First-principles data

Crystal & Space group & System & Functional & B$_0$ [GPa] & experiment \\
\hline
GaSb & - & 4 GPa & PET-OMAD-S (machine-learned potential) & 67 & GaSb (F-43m) at ambient pressure: bulk modulus 56.4 GPa \\
Ba$_2$CoAuN & P4/mmm & - & DFT-HSE06 & 64 & - \\